First-principles data

We ran AK13 on Na2Li2BaP2 (R-3m) and found that its electron effective mass is 0.60 mₑ.
We ran optB88-vdW on AuRhO2 (P63/mmc) and found that its electron effective mass is 0.53 mₑ.
We ran r2SCAN meta-GGA on BaMgLi2V2O8 (P-3) and found that its electron effective mass is 4.51 mₑ.
When Sc2InAl3N6 (P-3m1) is calculated with DFT (PBEsol), the electron effective mass is 0.45 mₑ.
When Rb2InBiI6 (R3) is calculated with HSE06 hybrid DFT, the electron effective mass is 0.29 mₑ.
We ran MS1 on BaCa2O3 (Immm) and found that its electron effective mass is 0.63 mₑ.
When VNO5 (P4/nmm) is calculated with r2SCAN+D3(BJ) (remark: doubtful: two programs disagree under rVV10), the electron effective mass is 3.35 mₑ.
When HfZrPtS6 (Cm) is calculated with rVV10, the electron effective mass is 1.71 mₑ.